We ran HSE06 on an O_As-Te_As pair in zinc-blende GaAs (#216) (charge +1, spin 1/2, about C1 symmetry, nucleus: As with 4 Ga at 2.44 to 2.46 Å, 2.46 Å from the atom with the most spin) (remark: this charge is never the stable one; the isotropic part lacks core polarization; in a test radical the isotropic part was over 25% off the all-electron value) and found that its smallest-magnitude principal value of the ⁷⁵As hyperfine tensor is 67.4 MHz, its intermediate-magnitude principal value of the ⁷⁵As hyperfine tensor is 71.7 MHz and its ⁷⁵As principal hyperfine coupling constant of largest magnitude is 114 MHz.